Relaxed structures from a DFT study of Li on Zn's site next to a vacancy of O in ZnO (P63mc)

They can include metastable forms, forms that only their symmetry keeps from distorting, and reference structures, such as a clean host or a free molecule. Many lattices were held, and may come from another functional. Learned potentials proposed many of the starting structures, and made any amorphous part.

A supercell with the defect (1 Li, 69 O and 69 Zn atoms, net moment 1 μB), relaxed in HSE06:
139
Lattice="0 11.2078 -5.2115 8.0885 -8.4059 -5.2115 -8.0885 -8.4059 -5.2115" pbc="T T T"
O 0.023 -9.302 -13.656
O -0.011 -3.739 -13.666
Zn -0.042 -7.465 -13.033
Zn -1.636 -4.659 -13.027
Zn 1.591 -4.633 -13.031
Zn -3.241 -1.861 -13.026
Zn -0.009 -1.856 -13.029
Zn 3.235 -1.884 -13.033
O -0.002 -13.072 -11.051
O -1.611 -10.261 -11.058
O -3.226 -7.467 -11.055
O 0.012 -7.459 -11.086
O 3.249 -7.48 -11.055
O -1.62 -4.666 -11.054
O 1.613 -4.684 -11.084
O -3.239 -1.858 -11.052
O -0.001 -1.876 -11.053
O 3.232 -1.878 -11.055
O -1.627 0.931 -11.052
O 1.611 0.928 -11.057
O 4.846 0.928 -11.056
O 1.618 -10.278 -11.043
O -4.88 0.951 -11.027
Zn 1.664 -6.564 -10.451
Zn -6.489 1.879 -10.493
Zn -0.019 -14.934 -10.438
Zn -1.619 -12.131 -10.431
Zn 1.621 -12.141 -10.426
Zn 0.011 -9.335 -10.43
Zn -1.61 -6.531 -10.423
Zn -3.237 -3.723 -10.418
Zn -0.001 -3.742 -10.42
Zn 3.238 -3.747 -10.43
Zn -4.849 -0.922 -10.37
Zn -1.618 -0.934 -10.415
Zn 1.616 -0.937 -10.425
Zn 4.849 -0.94 -10.43
Zn -3.241 1.859 -10.37
Zn -0.008 1.861 -10.422
Zn 3.226 1.868 -10.435
Zn 6.451 1.876 -10.441
O -1.621 -12.138 -8.451
O -0.001 -9.339 -8.453
O -1.612 -6.543 -8.45
O 1.617 -6.539 -8.462
O 3.234 -3.736 -8.452
O 3.236 1.872 -8.451
O 6.469 1.879 -8.456
O 4.846 4.677 -8.454
O 1.618 -12.155 -8.444
O -3.239 -9.34 -8.446
O 3.234 -9.348 -8.448
O -4.848 -6.534 -8.44
O 4.856 -6.531 -8.449
O -6.469 -3.722 -8.44
O -3.225 -3.743 -8.442
O 0.008 -3.741 -8.447
O 6.478 -3.721 -8.446
O -4.836 -0.934 -8.432
O -1.603 -0.942 -8.439
O 1.626 -0.936 -8.445
O 4.861 -0.931 -8.448
O -3.226 1.854 -8.431
O 0.011 1.866 -8.444
O -4.874 4.632 -8.444
O -1.628 4.663 -8.438
O 1.615 4.672 -8.447
Zn -4.848 -10.274 -7.807
Zn -1.619 -10.269 -7.814
Zn 1.618 -10.278 -7.827
Zn 4.846 -10.283 -7.83
Zn -3.229 -7.474 -7.814
Zn 0.008 -7.473 -7.818
Zn 3.238 -7.475 -7.839
Zn -4.851 -4.659 -7.819
Zn -1.612 -4.674 -7.815
Zn 1.623 -4.679 -7.82
Zn 4.859 -4.667 -7.83
Zn -3.241 -1.862 -7.822
Zn 0.007 -1.872 -7.812
Zn 3.241 -1.871 -7.821
Zn 6.485 -1.858 -7.824
Zn -6.427 -1.837 -7.813
Zn -1.624 0.938 -7.822
Zn 1.62 0.932 -7.815
Zn 4.841 0.934 -7.821
Zn -3.239 3.684 -7.813
Zn -0.005 3.733 -7.819
Zn 3.23 3.739 -7.819
Zn -1.619 6.526 -7.817
Zn 1.623 6.538 -7.815
Li -4.574 0.774 -7.701
O 3.232 -7.473 -5.851
O -6.477 -7.47 -5.827
O -3.236 -7.483 -5.839
O -0.001 -7.477 -5.84
O 6.463 -7.469 -5.848
O -4.853 -4.679 -5.835
O -1.614 -4.681 -5.836
O 1.621 -4.673 -5.84
O 4.854 -4.662 -5.847
O -3.227 -1.878 -5.834
O 0.01 -1.874 -5.83
O 3.24 -1.864 -5.84
O -1.604 0.931 -5.833
O 1.628 0.934 -5.832
O -3.23 3.74 -5.832
O 0.009 3.741 -5.837
O 3.239 3.74 -5.84
O -1.612 6.543 -5.834
O 1.627 6.546 -5.839
O -0.004 9.345 -5.828
Zn -4.84 -6.543 -5.217
Zn -1.62 -6.55 -5.205
Zn 1.616 -6.542 -5.215
Zn 4.842 -6.53 -5.225
Zn -3.231 -3.74 -5.215
Zn 0.001 -3.744 -5.211
Zn 3.235 -3.733 -5.215
Zn -4.847 -0.915 -5.233
Zn -1.616 -0.936 -5.218
Zn 1.623 -0.933 -5.205
Zn 4.857 -0.93 -5.214
Zn -3.248 1.854 -5.234
Zn 0.004 1.872 -5.215
Zn 3.244 1.874 -5.21
Zn -1.614 4.668 -5.217
Zn 1.624 4.68 -5.207
Zn 0.01 7.464 -5.217
O -3.24 -3.752 -3.232
O -0.001 -3.739 -3.228
O 3.234 -3.727 -3.235
O -1.62 -0.938 -3.23
O 1.617 -0.931 -3.216
O 0.003 1.875 -3.229
Zn -0.007 -1.873 -2.62
Zn -1.622 0.938 -2.623
Zn 1.62 0.946 -2.618
Zn 0.007 3.749 -2.61
